Simulation summary

monoclinic Ge1 O3 Si1 (space group P2/c, No. 13) was studied in SCAN+rVV10 (remark: doubtful: the cell isn't fully relaxed), where its calculated E_gap equals 3.61 eV.
rhombohedral Cd4 Pb1 S1 Se4 (space group R3m, No. 160) was studied in HSE06 hybrid DFT, where its calculated E_gap equals 0.51 eV.
BiTl2FeO6 (space group P1) (spins 120° spiral) was studied in HSE06 hybrid DFT, where its calculated E_gap equals 1.72 eV.
Within mBEEF, Ni3AuSn2 (space group P6/mmm) (P6/mmm order with 33% unlike pairs) is found to have a calculated E_gap of 0.00 eV.